{"compound": "LiCrVF6", "space_group": "P42nm", "method": "r2SCAN", "average volume per atom [Å^3/atom]": 11.1}